Relaxed structures from a DFT study of Zn in place of Al at the 180° domain wall on (10-10) in wurtzite AlN

They can include metastable forms and reference structures, such as a clean host or a free molecule. Learned potentials proposed many of the starting structures, and made any amorphous part.

The defect with the wall at one place (Al215N216Zn, charge -1), relaxed in r2SCAN+rVV10:
432
Lattice="14.9181 0 0 0 12.4148 0 -0.0006 1.5534 24.2525" pbc="T T T"
N 2.722 2.243 0.942
Al 4.641 2.242 0.95
N 7.694 2.242 0.941
Al 9.614 2.242 0.948
N 12.666 2.243 0.94
Al 14.587 2.243 0.948
N 2.722 5.346 0.942
Al 4.641 5.346 0.949
N 7.694 5.346 0.941
Al 9.614 5.346 0.947
N 12.666 5.346 0.939
Al 14.587 5.346 0.947
N 12.666 8.45 0.94
N 2.722 8.45 0.942
Al 4.641 8.45 0.949
N 7.694 8.45 0.941
Al 9.614 8.45 0.948
Al 14.587 8.45 0.948
N 2.722 11.554 0.942
Al 4.641 11.554 0.95
N 7.694 11.554 0.941
Al 9.614 11.554 0.948
N 12.666 11.554 0.94
Al 14.587 11.554 0.948
N 0.251 0.691 1.814
Al 2.139 0.691 1.807
N 5.224 0.691 1.817
Al 7.112 0.691 1.806
N 10.197 0.691 1.815
Al 12.085 0.691 1.805
N 0.252 3.795 1.812
Al 2.14 3.795 1.806
N 5.224 3.794 1.816
Al 7.112 3.794 1.806
N 10.196 3.795 1.814
Al 12.085 3.795 1.804
N 0.252 6.897 1.812
Al 2.14 6.898 1.806
N 5.224 6.898 1.816
Al 7.112 6.898 1.806
N 10.196 6.898 1.814
Al 12.085 6.898 1.804
N 0.252 10.002 1.814
Al 2.139 10.002 1.807
N 5.224 10.002 1.816
Al 7.112 10.002 1.806
N 10.197 10.002 1.814
Al 12.085 10.002 1.805
N 2.73 0.691 3.603
Al 4.624 0.691 3.613
N 7.703 0.691 3.603
Al 9.598 0.691 3.611
N 12.675 0.691 3.601
Al 14.571 0.691 3.611
N 2.73 3.795 3.603
Al 4.625 3.795 3.612
N 7.702 3.795 3.602
Al 9.597 3.795 3.61
N 12.674 3.796 3.6
Al 14.57 3.796 3.608
N 2.73 6.898 3.602
Al 4.625 6.898 3.612
N 7.702 6.898 3.602
Al 9.597 6.898 3.61
N 12.674 6.897 3.6
Al 14.57 6.897 3.608
N 2.73 10.002 3.603
Al 4.624 10.002 3.613
N 7.703 10.002 3.603
Al 9.598 10.002 3.611
N 12.675 10.002 3.601
Al 14.571 10.002 3.611
N 0.243 2.246 4.492
Al 2.142 2.243 4.5
N 5.217 2.243 4.499
Al 7.115 2.243 4.5
N 10.188 2.244 4.496
Al 12.088 2.244 4.497
N 0.243 5.347 4.496
Al 2.142 5.347 4.5
N 5.216 5.346 4.5
Al 7.115 5.346 4.5
N 10.188 5.346 4.498
Al 12.088 5.347 4.498
N 0.243 8.447 4.492
Al 2.142 8.45 4.5
N 5.217 8.45 4.499
N 10.188 8.449 4.496
Al 12.088 8.45 4.497
Al 7.115 8.45 4.5
N 0.243 11.554 4.495
Al 2.141 11.554 4.503
N 5.216 11.554 4.5
Al 7.115 11.554 4.5
N 10.19 11.554 4.497
Al 12.09 11.554 4.499
N 2.731 2.244 6.289
Al 4.627 2.242 6.296
N 7.703 2.244 6.289
Al 9.601 2.243 6.293
N 12.673 2.246 6.285
Al 14.572 2.247 6.288
N 2.73 5.347 6.29
Al 4.626 5.347 6.296
N 7.703 5.347 6.29
Al 9.6 5.347 6.294
N 12.674 5.347 6.288
Al 14.572 5.347 6.293
N 2.731 8.449 6.289
N 7.703 8.449 6.289
Al 9.601 8.45 6.293
N 12.673 8.447 6.285
Al 14.572 8.447 6.288
Al 4.627 8.451 6.296
N 2.729 11.554 6.292
Al 4.626 11.554 6.297
N 7.704 11.554 6.289
Al 9.603 11.554 6.294
N 12.675 11.554 6.287
Al 14.576 11.554 6.297
N 0.242 0.704 7.167
Al 2.137 0.692 7.193
N 5.22 0.691 7.185
Al 7.115 0.691 7.187
N 10.188 0.693 7.181
Al 12.089 0.692 7.188
N 0.242 3.797 7.182
Al 2.14 3.794 7.189
N 5.217 3.795 7.187
Al 7.114 3.795 7.188
N 10.188 3.795 7.185
Al 12.087 3.795 7.187
N 0.242 6.896 7.182
Al 2.14 6.899 7.189
N 5.217 6.898 7.187
Al 7.114 6.898 7.188
N 10.188 6.898 7.185
Al 12.087 6.899 7.187
N 0.242 9.989 7.167
Al 2.137 10.001 7.193
N 5.22 10.002 7.185
Al 7.115 10.002 7.187
N 10.188 10 7.181
Al 12.089 10.002 7.188
N 2.745 0.698 8.976
Al 4.634 0.691 8.985
N 7.701 0.695 8.976
Al 9.6 0.692 8.979
N 12.67 0.694 8.972
Al 14.577 0.684 8.978
N 2.73 3.796 8.978
Al 4.627 3.794 8.985
N 7.704 3.797 8.977
Al 9.603 3.794 8.983
N 12.673 3.795 8.976
Al 14.574 3.792 8.982
N 2.73 6.897 8.978
Al 4.627 6.9 8.985
N 7.704 6.897 8.977
Al 9.603 6.899 8.983
N 12.673 6.898 8.976
Al 14.574 6.902 8.982
N 2.745 9.995 8.976
Al 4.634 10.002 8.985
N 7.701 9.999 8.976
Al 9.6 10.002 8.979
N 12.671 9.999 8.972
Al 14.577 10.009 8.977
N 0.281 11.554 9.755
N 0.242 2.246 9.871
Al 2.137 2.239 9.874
N 5.222 2.246 9.875
Al 7.113 2.244 9.87
N 10.186 2.244 9.875
Al 12.086 2.239 9.872
N 0.24 5.347 9.87
Al 2.136 5.347 9.872
N 5.217 5.347 9.876
Al 7.111 5.347 9.871
N 10.188 5.347 9.875
Al 12.084 5.347 9.87
N 0.242 8.447 9.872
N 5.222 8.448 9.875
Al 7.113 8.449 9.87
N 10.186 8.45 9.875
Al 2.137 8.455 9.874
Al 12.085 8.455 9.872
Al 2.128 11.554 9.866
N 5.225 11.554 9.876
Al 7.12 11.554 9.874
N 10.171 11.554 9.858
Al 12.078 11.554 9.873
N 2.748 2.246 11.662
Al 4.628 2.241 11.676
N 7.709 2.248 11.662
Al 9.596 2.246 11.678
N 12.673 2.249 11.663
Al 14.568 2.243 11.681
N 2.738 5.347 11.664
Al 4.623 5.347 11.676
N 7.711 5.347 11.663
Al 9.599 5.347 11.676
N 12.676 5.347 11.662
Al 14.567 5.347 11.671
N 2.748 8.447 11.662
N 7.709 8.446 11.662
Al 9.596 8.448 11.678
N 12.673 8.445 11.663
Al 4.628 8.453 11.676
Al 14.568 8.451 11.681
N 2.739 11.554 11.665
Al 4.619 11.554 11.677
N 7.725 11.554 11.664
Al 9.627 11.554 11.676
N 12.537 11.554 11.659
Zn 14.55 11.554 11.671
N 0.229 3.81 12.537
Al 2.147 3.791 12.528
N 5.21 3.796 12.54
Al 7.127 3.796 12.532
N 10.177 3.799 12.543
Al 12.099 3.794 12.532
N 0.23 6.884 12.537
Al 2.147 6.903 12.528
N 5.21 6.897 12.54
Al 7.127 6.898 12.532
N 10.177 6.895 12.543
Al 12.099 6.9 12.532
Al 2.13 10 12.534
N 5.219 10.003 12.538
Al 7.139 10.005 12.533
Al 12.094 10.005 12.531
Al 2.13 13.108 12.534
N 5.219 13.105 12.537
Al 7.139 13.103 12.533
Al 12.094 13.103 12.531
N 0.258 9.907 12.594
N 10.156 9.988 12.554
N 10.157 13.121 12.554
N 0.258 13.201 12.593
Al 0.331 3.792 14.413
N 2.254 3.793 14.411
Al 5.306 3.796 14.416
N 7.228 3.796 14.413
Al 10.28 3.795 14.419
N 12.199 3.796 14.414
Al 0.331 6.902 14.413
N 2.254 6.901 14.412
Al 5.306 6.898 14.416
N 7.228 6.898 14.413
Al 10.28 6.899 14.419
N 12.199 6.899 14.414
Al 0.343 9.994 14.424
N 2.275 10.006 14.428
Al 5.305 10.002 14.414
N 7.228 10.001 14.415
Al 10.277 10.001 14.421
N 12.193 10 14.418
Al 0.343 13.115 14.424
N 2.275 13.102 14.428
Al 5.306 13.107 14.414
N 7.228 13.108 14.415
Al 10.277 13.108 14.421
N 12.193 13.109 14.418
Al 2.838 2.242 15.275
N 4.729 2.246 15.29
Al 7.808 2.244 15.275
N 9.695 2.247 15.294
Al 12.785 2.242 15.275
N 14.67 2.251 15.308
Al 2.832 5.347 15.27
N 4.723 5.347 15.288
Al 7.81 5.347 15.274
N 9.697 5.347 15.29
Al 12.784 5.347 15.274
N 14.671 5.347 15.289
N 4.729 8.448 15.29
N 9.695 8.447 15.294
N 14.67 8.443 15.308
Al 2.838 8.453 15.275
Al 7.808 8.451 15.275
Al 12.785 8.453 15.275
Al 2.845 11.554 15.28
N 4.736 11.555 15.292
Al 7.807 11.554 15.275
N 9.694 11.555 15.293
Al 12.789 11.555 15.266
N 14.675 11.554 15.296
Al 0.353 2.246 17.086
N 2.249 2.246 17.082
Al 5.323 2.244 17.08
N 7.219 2.244 17.079
Al 10.297 2.244 17.082
N 12.191 2.245 17.08
Al 0.351 5.347 17.079
N 2.247 5.347 17.077
Al 5.322 5.347 17.079
N 7.218 5.347 17.077
Al 10.297 5.347 17.081
N 12.192 5.347 17.078
Al 0.353 8.448 17.086
N 2.249 8.449 17.082
N 12.191 8.45 17.08
Al 5.324 8.451 17.08
N 7.219 8.45 17.079
Al 10.297 8.45 17.082
Al 0.353 11.555 17.08
N 2.25 11.555 17.086
Al 5.326 11.555 17.081
N 7.22 11.555 17.08
Al 10.299 11.555 17.079
N 12.193 11.555 17.076
Al 2.834 3.796 17.968
N 4.734 3.796 17.974
Al 7.806 3.796 17.968
N 9.705 3.796 17.975
Al 12.781 3.796 17.968
N 14.679 3.798 17.98
Al 2.834 6.898 17.968
N 4.734 6.898 17.974
Al 7.806 6.899 17.968
N 9.705 6.898 17.975
Al 12.781 6.899 17.968
N 14.679 6.896 17.98
Al 2.835 10.002 17.969
N 4.734 10.002 17.975
Al 7.808 10.003 17.968
N 9.706 10.003 17.975
Al 12.781 10.004 17.966
N 14.68 10.002 17.978
Al 2.835 13.107 17.969
N 4.734 13.107 17.975
Al 7.808 13.107 17.968
N 9.706 13.107 17.975
Al 12.781 13.106 17.966
N 14.68 13.107 17.978
Al 0.348 3.797 19.768
N 2.247 3.796 19.767
Al 5.32 3.796 19.765
N 7.219 3.796 19.765
Al 10.293 3.796 19.766
N 12.192 3.796 19.766
Al 0.348 6.898 19.768
N 2.247 6.898 19.767
Al 5.32 6.899 19.765
N 7.219 6.899 19.765
Al 10.293 6.899 19.766
N 12.192 6.899 19.766
Al 0.348 10.003 19.767
N 2.248 10.002 19.768
Al 5.321 10.003 19.765
N 7.219 10.003 19.765
Al 10.294 10.003 19.765
N 12.192 10.003 19.765
Al 0.348 13.107 19.767
N 2.248 13.107 19.768
Al 5.321 13.107 19.765
N 7.22 13.107 19.765
Al 10.294 13.107 19.765
N 12.192 13.107 19.765
Al 2.838 2.244 20.654
N 4.733 2.244 20.662
Al 7.811 2.244 20.653
N 9.706 2.244 20.661
Al 12.783 2.244 20.652
N 14.679 2.244 20.663
Al 2.838 5.348 20.654
N 4.734 5.347 20.662
Al 7.81 5.347 20.653
N 9.705 5.347 20.662
Al 12.783 5.347 20.653
N 14.678 5.347 20.664
Al 2.838 8.451 20.654
N 4.733 8.451 20.662
Al 7.81 8.451 20.652
N 9.706 8.451 20.661
Al 12.783 8.451 20.652
N 14.679 8.451 20.662
Al 2.838 11.555 20.654
N 4.734 11.555 20.662
Al 7.81 11.555 20.652
N 9.706 11.555 20.661
Al 12.783 11.555 20.652
N 14.679 11.555 20.663
N 2.239 2.244 22.45
N 7.211 2.244 22.448
N 12.184 2.244 22.448
N 2.239 5.348 22.45
N 7.211 5.348 22.448
N 12.183 5.347 22.448
N 2.239 8.451 22.449
N 7.211 8.451 22.448
N 12.184 8.452 22.448
N 2.239 11.555 22.449
N 7.211 11.555 22.448
N 12.184 11.555 22.448
Al 0.351 2.244 22.459
Al 5.323 2.244 22.459
Al 10.296 2.244 22.458
Al 0.351 5.348 22.46
Al 5.323 5.348 22.459
Al 10.296 5.348 22.459
Al 0.351 8.451 22.459
Al 5.323 8.451 22.459
Al 10.296 8.451 22.458
Al 0.351 11.555 22.459
Al 5.323 11.555 22.459
Al 10.296 11.555 22.458
Al 2.822 3.796 23.317
N 4.742 3.796 23.323
Al 7.794 3.796 23.316
N 9.714 3.796 23.322
Al 12.767 3.796 23.315
N 14.687 3.796 23.323
Al 2.821 6.9 23.317
N 4.742 6.899 23.323
Al 7.794 6.9 23.316
N 9.713 6.9 23.322
Al 12.766 6.9 23.314
N 14.686 6.9 23.322
Al 2.821 10.003 23.317
N 4.742 10.003 23.323
Al 7.794 10.003 23.316
N 9.714 10.003 23.322
Al 12.767 10.003 23.315
N 14.687 10.003 23.322
Al 2.821 13.107 23.317
N 4.742 13.107 23.323
Al 7.794 13.107 23.316
N 9.714 13.107 23.322
Al 12.767 13.107 23.315
N 14.687 13.107 23.323

The defect with the wall at one place (Al215N216Zn, charge -1), relaxed in r2SCAN+rVV10:
432
Lattice="14.9181 0 0 0 12.4148 0 -0.0006 1.5534 24.2525" pbc="T T T"
N 2.721 2.242 0.942
Al 4.641 2.242 0.949
N 7.694 2.242 0.941
Al 9.614 2.242 0.948
N 12.666 2.243 0.941
Al 14.586 2.242 0.948
N 2.722 5.346 0.941
Al 4.641 5.346 0.949
N 7.694 5.346 0.941
Al 9.614 5.346 0.947
N 12.666 5.346 0.94
Al 14.586 5.346 0.947
N 12.666 8.45 0.94
N 2.721 8.45 0.941
Al 4.641 8.45 0.949
N 7.694 8.45 0.941
Al 9.614 8.45 0.948
Al 14.587 8.45 0.948
N 2.722 11.554 0.942
Al 4.641 11.554 0.949
N 7.694 11.554 0.941
Al 9.614 11.554 0.948
N 12.666 11.554 0.941
Al 14.586 11.554 0.949
N 0.251 0.691 1.814
Al 2.14 0.691 1.807
N 5.224 0.691 1.816
Al 7.112 0.691 1.806
N 10.197 0.691 1.814
Al 12.085 0.691 1.806
N 0.252 3.795 1.813
Al 2.14 3.794 1.806
N 5.224 3.795 1.815
Al 7.112 3.794 1.806
N 10.196 3.795 1.814
Al 12.085 3.795 1.805
N 0.252 6.897 1.813
Al 2.14 6.898 1.806
N 5.224 6.898 1.815
Al 7.112 6.898 1.806
N 10.196 6.898 1.814
Al 12.085 6.898 1.804
N 0.252 10.002 1.814
Al 2.14 10.002 1.807
N 5.224 10.002 1.816
Al 7.112 10.002 1.806
N 10.197 10.002 1.814
Al 12.085 10.002 1.806
N 2.73 0.691 3.603
Al 4.625 0.691 3.613
N 7.703 0.691 3.603
Al 9.599 0.691 3.611
N 12.676 0.691 3.601
Al 14.572 0.691 3.611
N 2.731 3.795 3.602
Al 4.625 3.794 3.612
N 7.703 3.795 3.602
Al 9.598 3.795 3.61
N 12.675 3.796 3.6
Al 14.571 3.796 3.608
N 2.731 6.898 3.602
Al 4.625 6.898 3.612
N 7.703 6.898 3.602
Al 9.598 6.898 3.61
N 12.675 6.897 3.6
Al 14.571 6.897 3.608
N 2.73 10.002 3.603
Al 4.625 10.002 3.613
N 7.703 10.002 3.603
Al 9.599 10.002 3.611
N 12.676 10.002 3.601
Al 14.572 10.002 3.611
N 0.244 2.246 4.492
Al 2.143 2.243 4.501
N 5.218 2.243 4.499
Al 7.116 2.243 4.5
N 10.189 2.244 4.496
Al 12.089 2.243 4.498
N 0.244 5.346 4.497
Al 2.143 5.346 4.5
N 5.218 5.346 4.5
Al 7.116 5.346 4.5
N 10.189 5.346 4.498
Al 12.089 5.346 4.499
N 0.244 8.447 4.492
Al 2.143 8.45 4.501
N 5.218 8.45 4.499
N 10.189 8.449 4.496
Al 12.089 8.45 4.498
Al 7.116 8.45 4.5
N 0.244 11.554 4.496
Al 2.142 11.554 4.503
N 5.217 11.554 4.5
Al 7.116 11.554 4.501
N 10.191 11.554 4.497
Al 12.091 11.554 4.5
N 2.732 2.244 6.289
Al 4.628 2.242 6.296
N 7.705 2.244 6.289
Al 9.603 2.243 6.293
N 12.674 2.246 6.286
Al 14.573 2.246 6.289
N 2.731 5.347 6.29
Al 4.628 5.347 6.296
N 7.704 5.347 6.29
Al 9.602 5.347 6.294
N 12.675 5.346 6.289
Al 14.574 5.347 6.294
N 2.732 8.449 6.289
N 7.705 8.449 6.289
Al 9.603 8.45 6.293
N 12.674 8.447 6.286
Al 14.573 8.447 6.289
Al 4.628 8.451 6.296
N 2.731 11.554 6.292
Al 4.627 11.554 6.297
N 7.706 11.554 6.29
Al 9.604 11.554 6.294
N 12.677 11.554 6.288
Al 14.578 11.554 6.298
N 0.244 0.703 7.169
Al 2.139 0.692 7.194
N 5.221 0.691 7.185
Al 7.117 0.691 7.188
N 10.19 0.693 7.181
Al 12.091 0.692 7.189
N 0.244 3.797 7.184
Al 2.142 3.794 7.19
N 5.219 3.795 7.187
Al 7.116 3.795 7.189
N 10.19 3.795 7.185
Al 12.089 3.794 7.189
N 0.244 6.896 7.184
Al 2.142 6.899 7.19
N 5.219 6.898 7.187
Al 7.116 6.898 7.189
N 10.19 6.898 7.185
Al 12.089 6.899 7.189
N 0.244 9.99 7.168
Al 2.139 10.001 7.194
N 5.221 10.002 7.185
Al 7.117 10.002 7.188
N 10.19 10 7.181
Al 12.091 10.002 7.189
N 2.747 0.697 8.976
Al 4.635 0.691 8.984
N 7.704 0.695 8.976
Al 9.602 0.692 8.978
N 12.673 0.693 8.973
Al 14.578 0.683 8.978
N 2.732 3.796 8.978
Al 4.628 3.794 8.983
N 7.707 3.797 8.977
Al 9.605 3.794 8.982
N 12.675 3.795 8.977
Al 14.576 3.791 8.982
N 2.732 6.897 8.978
Al 4.628 6.9 8.984
N 7.706 6.897 8.977
Al 9.604 6.899 8.982
N 12.675 6.899 8.977
Al 14.576 6.902 8.982
N 2.747 9.996 8.976
Al 4.635 10.002 8.984
N 7.704 9.999 8.976
Al 9.601 10.001 8.978
N 12.673 10 8.973
Al 14.578 10.01 8.978
N 0.282 11.554 9.76
N 0.246 2.245 9.873
Al 2.143 2.239 9.879
N 5.225 2.245 9.875
Al 7.118 2.244 9.875
N 10.189 2.244 9.875
Al 12.091 2.238 9.878
N 0.243 5.347 9.871
Al 2.141 5.347 9.877
N 5.22 5.347 9.876
Al 7.116 5.347 9.876
N 10.191 5.347 9.875
Al 12.09 5.347 9.875
N 0.246 8.448 9.873
N 5.225 8.448 9.875
Al 7.118 8.449 9.875
N 10.189 8.449 9.875
Al 2.143 8.455 9.879
Al 12.091 8.455 9.878
Al 2.131 11.554 9.873
N 5.229 11.554 9.876
Al 7.127 11.554 9.879
N 10.172 11.554 9.857
Al 12.081 11.554 9.879
N 2.746 2.248 11.665
Al 4.635 2.242 11.67
N 7.703 2.247 11.667
Al 9.602 2.246 11.671
N 12.672 2.247 11.668
Al 14.579 2.239 11.678
N 2.733 5.347 11.668
Al 4.629 5.347 11.671
N 7.706 5.347 11.667
Al 9.605 5.347 11.671
N 12.673 5.347 11.666
Al 14.574 5.347 11.668
N 2.746 8.446 11.665
N 7.703 8.446 11.667
Al 9.602 8.447 11.671
N 12.672 8.447 11.668
Al 4.635 8.452 11.67
Al 14.579 8.455 11.678
N 2.739 11.554 11.668
Al 4.629 11.554 11.671
N 7.72 11.554 11.668
Al 9.635 11.554 11.67
N 12.529 11.554 11.667
Zn 14.554 11.554 11.67
N 0.242 3.809 12.563
Al 2.135 3.791 12.555
N 5.22 3.797 12.567
Al 7.113 3.796 12.559
N 10.189 3.798 12.566
Al 12.087 3.793 12.557
N 0.242 6.884 12.563
Al 2.135 6.903 12.555
N 5.22 6.897 12.567
Al 7.113 6.898 12.559
N 10.189 6.895 12.566
Al 12.087 6.9 12.557
N 0.28 9.905 12.624
Al 2.128 10 12.56
N 5.228 10.002 12.566
Al 7.123 10.005 12.557
N 10.171 9.986 12.575
Al 12.078 10.005 12.556
Al 2.128 13.108 12.56
N 5.228 13.106 12.566
Al 7.124 13.103 12.557
N 10.172 13.122 12.575
Al 12.078 13.103 12.556
N 0.281 13.203 12.623
N 2.735 3.794 14.354
Al 4.622 3.794 14.362
N 7.712 3.796 14.355
Al 9.601 3.795 14.364
N 12.682 3.796 14.354
Al 14.573 3.792 14.36
N 2.735 6.9 14.354
Al 4.622 6.9 14.362
N 7.713 6.898 14.355
Al 9.601 6.898 14.364
N 12.682 6.898 14.355
Al 14.573 6.901 14.36
N 2.75 10.003 14.363
Al 4.63 10.003 14.363
N 7.71 10.001 14.359
Al 9.598 9.999 14.366
N 12.678 10 14.358
Al 14.573 9.997 14.357
N 2.751 13.106 14.363
Al 4.63 13.105 14.362
N 7.71 13.107 14.359
Al 9.598 13.109 14.366
N 12.678 13.109 14.358
Al 14.574 13.112 14.357
Al 2.145 2.239 15.219
N 5.211 2.246 15.229
Al 7.128 2.244 15.221
N 10.179 2.247 15.235
Al 12.103 2.242 15.221
N 0.23 5.347 15.232
Al 2.149 5.347 15.218
N 5.206 5.347 15.229
Al 7.126 5.347 15.22
N 10.181 5.347 15.231
Al 12.103 5.347 15.22
N 5.211 8.448 15.229
Al 7.128 8.45 15.221
N 10.179 8.447 15.235
Al 2.145 8.455 15.219
Al 12.103 8.452 15.221
N 0.232 11.554 15.235
Al 2.151 11.554 15.216
N 5.216 11.554 15.23
Al 7.13 11.554 15.222
N 10.177 11.554 15.231
Al 12.103 11.555 15.215
N 0.227 2.252 15.251
N 0.227 8.442 15.251
Al 0.334 2.246 17.113
N 2.256 2.244 17.105
Al 5.305 2.244 17.104
N 7.226 2.244 17.103
Al 10.28 2.245 17.107
N 12.198 2.245 17.105
Al 0.332 5.347 17.106
N 2.253 5.347 17.102
Al 5.305 5.347 17.104
N 7.225 5.347 17.102
Al 10.28 5.347 17.106
N 12.199 5.347 17.104
Al 0.334 8.449 17.113
Al 10.28 8.45 17.107
N 12.198 8.45 17.105
N 2.256 8.451 17.105
Al 5.305 8.451 17.104
N 7.226 8.45 17.103
Al 0.333 11.555 17.103
N 2.254 11.555 17.104
Al 5.307 11.555 17.104
N 7.228 11.555 17.105
Al 10.28 11.555 17.104
N 12.198 11.555 17.103
Al 2.835 3.795 17.961
N 4.724 3.796 17.977
Al 7.808 3.796 17.962
N 9.696 3.796 17.978
Al 12.782 3.796 17.963
N 14.669 3.798 17.984
Al 2.835 6.899 17.961
N 4.724 6.899 17.977
Al 7.808 6.899 17.962
N 9.696 6.898 17.978
Al 12.782 6.899 17.963
N 14.669 6.896 17.984
Al 2.836 10.004 17.961
N 4.725 10.003 17.977
Al 7.809 10.002 17.962
N 9.696 10.002 17.977
Al 12.782 10.003 17.961
N 14.669 10.003 17.982
Al 2.836 13.106 17.961
N 4.725 13.106 17.977
Al 7.809 13.107 17.962
N 9.696 13.107 17.977
Al 12.782 13.106 17.961
N 14.669 13.106 17.982
Al 0.349 3.796 19.773
N 2.246 3.796 19.766
Al 5.321 3.796 19.769
N 7.217 3.796 19.765
Al 10.294 3.796 19.77
N 12.19 3.796 19.766
Al 0.349 6.898 19.773
N 2.246 6.899 19.766
Al 5.321 6.899 19.769
N 7.217 6.899 19.765
Al 10.294 6.899 19.77
N 12.19 6.899 19.766
Al 0.349 10.004 19.771
N 2.246 10.003 19.766
Al 5.321 10.003 19.769
N 7.217 10.003 19.765
Al 10.294 10.003 19.769
N 12.19 10.003 19.765
Al 0.349 13.106 19.771
N 2.246 13.107 19.766
Al 5.321 13.107 19.769
N 7.218 13.107 19.765
Al 10.294 13.107 19.769
N 12.19 13.107 19.765
Al 2.835 2.244 20.651
N 4.732 2.244 20.661
Al 7.807 2.244 20.651
N 9.704 2.244 20.661
Al 12.781 2.244 20.651
N 14.677 2.244 20.663
Al 2.835 5.347 20.652
N 4.732 5.347 20.661
Al 7.807 5.347 20.651
N 9.703 5.347 20.661
Al 12.78 5.347 20.652
N 14.677 5.347 20.665
Al 2.835 8.451 20.651
N 4.732 8.451 20.661
Al 7.807 8.451 20.651
N 9.704 8.451 20.661
Al 12.781 8.451 20.651
N 14.677 8.451 20.662
Al 2.835 11.555 20.651
N 4.732 11.555 20.661
Al 7.807 11.555 20.651
N 9.704 11.555 20.661
Al 12.781 11.555 20.651
N 14.677 11.555 20.663
N 2.238 2.244 22.449
N 7.21 2.244 22.448
N 12.183 2.244 22.448
N 2.238 5.348 22.449
N 7.21 5.348 22.448
N 12.182 5.347 22.449
N 2.238 8.451 22.449
N 7.21 8.451 22.448
N 12.183 8.451 22.448
N 2.238 11.555 22.449
N 7.21 11.555 22.448
N 12.183 11.555 22.448
Al 0.35 2.244 22.46
Al 5.322 2.244 22.459
Al 10.295 2.244 22.459
Al 0.35 5.347 22.461
Al 5.322 5.348 22.459
Al 10.295 5.347 22.459
Al 0.35 8.452 22.459
Al 5.322 8.451 22.459
Al 10.295 8.451 22.459
Al 0.35 11.555 22.46
Al 5.322 11.555 22.459
Al 10.295 11.555 22.458
Al 2.821 3.796 23.316
N 4.741 3.796 23.323
Al 7.793 3.796 23.315
N 9.713 3.796 23.322
Al 12.766 3.796 23.315
N 14.686 3.795 23.323
Al 2.821 6.9 23.316
N 4.741 6.899 23.323
Al 7.792 6.9 23.315
N 9.712 6.9 23.322
Al 12.766 6.9 23.315
N 14.686 6.9 23.322
Al 2.821 10.003 23.316
N 4.741 10.003 23.323
Al 7.793 10.003 23.315
N 9.713 10.003 23.322
Al 12.766 10.003 23.315
N 14.686 10.003 23.323
Al 2.82 13.107 23.316
N 4.741 13.107 23.323
Al 7.793 13.107 23.315
N 9.712 13.107 23.322
Al 12.766 13.107 23.315
N 14.686 13.107 23.323
